Q: What does PW91 give for rhombohedral BiSbSe3 (R3m) (R3m ordered phase, 50% dissimilar pairs) (remark: doubtful: it includes the strain energy of another functional's geometry)?
A: The E_rel (reference: R3m ordering, 33% unlike pairs) is -3.635 meV per atom.